Simulation summary

SrGdCrO4 [C2/m] | r2SCAN+U | net magnetic moment μ: 1.00 μB per atom